B3LYP-D4/C-PCM predicts that the first transition state in the aqueous cleavage of the Si-O bond of Si(OH)3-OB(OH)2 (a cluster model of borosilicate glass) by HF with HCl (3 further explicit waters, etchant at 1 mol/L, its parts already together, associative path; at this point: Si-F forms and H transfer) has a silicon–oxygen separation along the bond to the leaving group of 1.635 Å, an imaginary frequency magnitude of 192 cm⁻¹, an interatomic distance r(Si-F) for the developing bond of 2.095 Å and a bond angle between the attacking and departing groups of 83 deg.